Task: estimate the r2SCAN+rVV10 result for cation-deficient wurtzite AlN with 2.08% of cation sites vacant to compensate Si on 6.25% of cation sites ((0001) film, +2% biaxial strain, one Al44Si3N48 SQS, single-domain).
Answer: clamped-ion piezoelectric constant e33 -0.33 C/m², internal-strain part of the piezoelectric constant e33 2.24 C/m² and clamped-ion elastic constant C33 441 GPa

Task: estimate the r2SCAN+rVV10 result for polar orthorhombic Hf0.5Zr0.5O2 (space group Pca2₁) (coherently strained (001) film, -2% biaxial, disorder represented by one Hf16Zr16O64 quasirandom cell, single ferroelectric domain, 1-axis long, 3-axis parallel to the fluorite-referenced polarization).
Answer: clamped-ion piezoelectric constant e33 0.68 C/m², internal-strain part of the piezoelectric constant e33 -1.58 C/m² and clamped-ion elastic constant C33 454 GPa

Task: estimate the r2SCAN+rVV10 result for vacancy-compensated Ba-doped Pca2₁ Hf0.5Zr0.5O2, Ba on 3.12% of cation sites and vacancies on 1.56% of O sites (coherently strained (111) film, +2% biaxial, disorder represented by one Zr16Hf15BaO63 quasirandom cell, single ferroelectric domain, 1-axis long, 3-axis parallel to the fluorite-referenced polarization).
Answer: clamped-ion piezoelectric constant e33 0.59 C/m², internal-strain part of the piezoelectric constant e33 -2.04 C/m² and clamped-ion elastic constant C33 407 GPa

Task: estimate the r2SCAN+rVV10 result for vacancy-compensated Mg-doped Pca2₁ HfO2, Mg on 3.12% of cation sites and vacancies on 1.56% of O sites (coherently strained (001) film, -3% biaxial, disorder represented by one Hf31MgO63 quasirandom cell, single ferroelectric domain, 1-axis long, 3-axis parallel to the fluorite-referenced polarization).
Answer: clamped-ion piezoelectric constant e33 0.65 C/m², internal-strain part of the piezoelectric constant e33 -0.94 C/m² and clamped-ion elastic constant C33 475 GPa